Compound; Symmetry; Method; Remark; Formation energy [eV/atom]; experiment
SrLiCuO2; P-4m2; PBEsol; -; -1.7; -
GaBiTe2; R-3m; LDA; doubtful: it includes the strain energy of another functional's geometry; -0.2; -
Hf4RhCu; P4/mmm; PBEsol; -; -0.4; -
K3RbCd2Cl4Br4; Amm2; PBEsol; -; -1.6; -
Rh4NiZn; C2/m; PBEsol; -; -0.1; -
Ni3C; R-3c; HSE06; -; 0.1; Ni3C (hexagonal, R-3c): formation enthalpy 36 kJ/mol (298 K)
Zr6SiSb2; P-62m; PET-MAD-S 1.6 (machine-learned potential); -; -0.8; -
VPt2S4Te2; C2/m; r²SCAN+D3(BJ); -; -0.5; -
HgGeSb2; I-42d; r²SCAN; -; 0.1; -
OsTe2; Pnnm; N12; -; -0.1; -
TiCu2Ni3; Imm2; LDA; -; -0.2; -
Ti3Mo5; Im-3m; SCAN+rVV10; -; -0.1; -